Simulation summary

## a-SiO₂ with an OH site density of 4.1 sites/nm², reaction O-H* + Mo(PhEt)2 → O-Mo(PhEt)(PhEt·H)* (Mo(PhEt)2 = bis(ethylbenzene)molybdenum) at a full inhibitor layer of acetic acid (bound by AcOH + OH* → C2H3O2* + H2O; 3.4 per nm²), less one molecule per cell,, 1.45 nm² surface unit cell
r2SCAN+rVV10 results
remark: an unconfirmed saddle; one patch of a glass that a learned potential made; the slab has a lower form
partial charge of the reacting O atom at the transition state from Bader analysis: -1.51 e
partial charge of the reacting H atom at the transition state from Bader analysis: 0.40 e
partial charge of the reacting Mo atom at the transition state from Bader analysis: 1.40 e
partial charge of the reacting C atom at the transition state from Bader analysis: -0.22 e